DFT results

| compound | symmetry | case | method | result |
|---|---|---|---|---|
| Zn2ZrTiO6 | No. 12 | +2% biaxial strain in the (001) plane | DFT (PBEsol) | hole conductivity effective mass (directional harmonic mean) 1.897 m₀ |
| CoAg2Al5 | No. 164 | - | PET-OMat-S (machine-learned potential) | lowest zone-center optical phonon frequency (negative if imaginary) 41.01 cm⁻¹ |